Compound  Symmetry  Case  Theory  Remark  WF [eV]
SrIrNiZn  -  film with its surfaces parallel to the (11-20) planes, about 8 Å thick, with Pt for the outermost Ir  HSE06  -  3.65
(001)-oriented Pd2Au2AgCu2 surface  C2/m  11.8 Å film  optB88-vdW  -  5.13
(001)-oriented ZrCoGe surface  Pnma  14.3 Å film  HSE06  -  3.39
(010)-oriented MnFeGe surface  Pmmn  7.5 Å film  PBEsol  -  4.57
(10-10)-oriented Mg3PdAl3Ge2 surface  P-62m  11.7 Å film  WC  -  3.87
MgScS2  R-3m  (11-20) surface, 3.6 Å film  WC  -  2.69
(10-11)-oriented V6WO12 surface  R-3  11.2 Å film  r2SCAN  -  4.29
(001)-oriented SrCaInN surface  Cmcm  14.8 Å film  HSE06  -  3.18
(11-20)-oriented NiCuSb2 surface  P-3m1  4.0 Å film  r2SCAN  -  4.37
Ti4SiC2S  P-6m2  (11-20) surface, 6.2 Å film  PBEsol  -  3.37
(010)-oriented Ca2Ir2InSn3 surface  Cm  8.7 Å film  PBEsol  -  4.00
CoNiGe  -  (10-10) film, about 11 Å thick (on the ordered crystal's own axes), with Ru for the outermost Co  r2SCAN  doubtful  4.84